DFT results

At the r2SCAN level, the thorium rhodium arsenide ThRhAs (F-43m) (lattice fixed to that of ThRhSb) shows a mean distance to the nearest neighbour of 2.903 Å and a mean distance from the As site to its 4 nearest neighbours of 2.903 Å.

At the r2SCAN level, intermetallic Ni3Pd3Sn2 (P21/m) (+4.5% [001]/[010] shear strain) shows a mean distance to the nearest neighbour of 2.578 Å, a shortest distance from Sn to its first shell of neighbours of 2.528 Å and a longest distance from Sn to its first shell of neighbours of 3.228 Å.